Simulation summary

PBE gives Mg2ZnS3 in P3m1, no. 156 an elastic modulus C33 of 106.9 GPa, an elastic modulus C44 of 18.79 GPa, a polycrystalline Poisson's ratio ν (Hill average) of 0.331, an aggregate compressional wave velocity V_P of 5.846 km/s, an isotropic aggregate V_S of 2.941 km/s and a Θ_D (elastic) of 350.0 K. PBEsol predicts that rutile-type ZrO2 has an elastic modulus C33 of 459.4 GPa, an elastic modulus C44 of 94.14 GPa and a polycrystalline Poisson's ratio ν (Hill average) of 0.304. Experimentally, ZrO2 (phase not stated) has a Poisson's ratio of 0.3 (engineering ceramic). PBE predicts that BaI2 in P-62m, no. 189 has an elastic modulus C33 of 28.35 GPa and an elastic modulus C44 of 11.17 GPa. r²SCAN gives rutile IrO2 an elastic modulus C33 of 661.6 GPa, an elastic modulus C44 of 113.5 GPa and a polycrystalline Poisson's ratio ν (Hill average) of 0.343. vdW-DF predicts that PbAs2O6 in P-31m, no. 162 has an elastic modulus C33 of 119.5 GPa, an elastic modulus C44 of 36.08 GPa, a polycrystalline Poisson's ratio ν (Hill average) of 0.291, an aggregate compressional wave velocity V_P of 5.165 km/s, an isotropic aggregate V_S of 2.801 km/s and a Θ_D (elastic) of 385.8 K. PBE gives Al2BAs3 in P3m1, no. 156 (in the Ga2BAs3 lattice) an elastic modulus C33 of 182.8 GPa, an elastic modulus C44 of 41.67 GPa, a polycrystalline Poisson's ratio ν (Hill average) of 0.246, an aggregate compressional wave velocity V_P of 5.937 km/s, an isotropic aggregate V_S of 3.444 km/s and a Θ_D (elastic) of 416.4 K. PBEsol predicts that SnSi5 in P3m1, no. 156 (in the GeSi5 lattice) has an elastic modulus C33 of 199.1 GPa, an elastic modulus C44 of 42.52 GPa, a polycrystalline Poisson's ratio ν (Hill average) of 0.331, an aggregate compressional wave velocity V_P of 6.867 km/s, an isotropic aggregate V_S of 3.450 km/s and a Θ_D (elastic) of 421.3 K. PBE gives Lu2GaAlO6 in R3 an elastic modulus C33 of 170.6 GPa and an elastic modulus C44 of 72.64 GPa. WC gives bct In an elastic modulus C33 of 42.88 GPa, an elastic modulus C44 of 9.46 GPa and a polycrystalline Poisson's ratio ν (Hill average) of 0.464. Measurements on In (I4/mmm) find a C33 of 44.4 GPa (single crystal, 293 K), a C44 of 6.46 GPa (single crystal) and a Poisson's ratio of 0.455 (A6 (tetragonal)). r²SCAN predicts that YAgGe in P-62m, no. 189 has an elastic modulus C33 of 160.1 GPa, an elastic modulus C44 of 65.20 GPa, a polycrystalline Poisson's ratio ν (Hill average) of 0.242, an aggregate compressional wave velocity V_P of 4.797 km/s, an isotropic aggregate V_S of 2.799 km/s and a Θ_D (elastic) of 336.9 K. PBE gives LuCo2GeSi in I4mm, no. 107 an elastic modulus C33 of 232.1 GPa and an elastic modulus C44 of 93.28 GPa. r²SCAN predicts that ScAl3O6 in R-3, no. 148 has an elastic modulus C33 of 339.5 GPa, an elastic modulus C44 of 86.56 GPa, a polycrystalline Poisson's ratio ν (Hill average) of 0.241, an aggregate compressional wave velocity V_P of 9.808 km/s, an isotropic aggregate V_S of 5.728 km/s and a Θ_D (elastic) of 884.1 K.